DFT results

Within DD-RSH-CAM, Ba_Ga in indium gallium zinc oxide (ZnInGaO4) [R3m] (remark: a lower state may be missing; this method missed its lab check on levels) is found to have a PL FWHM (300 K, electron capture, initial charge 0) of 0.63 eV.